First-principles data

Li3Al2 [R-3m] (on the lattice of Li3In2) was studied in r2SCAN meta-GGA, where its bulk resistivity at room temperature equals 21 μΩ cm.
Within DFT (PBEsol), fcc Ag is found to have an electron-phonon coupling constant λ of 0.122 and a conduction-electron mean free path at 300 K of 52.50 nm. When Ag (Fm-3m) is measured, the electron–phonon coupling constant is 0.1 (empirical, from tunnelling, Tc and specific heat).
Ta [Im-3m] (+1.5% equibiaxial strain in (001), other strain components zero) was studied in DFT (PBEsol), where its mean NN distance equals 2.870 angstrom, its d_min(Ta–first shell) equals 2.870 angstrom and its longest Ta–X distance (X = first-shell neighbor) equals 2.870 angstrom.
rock-salt SrO [Fm-3m] (at 9 GPa) was studied in GW (G₀W₀@PBE), where its calculated band gap equals 4.9 eV. As measured, SrO (Fm-3m) at ambient pressure has a band gap of 5.8 eV.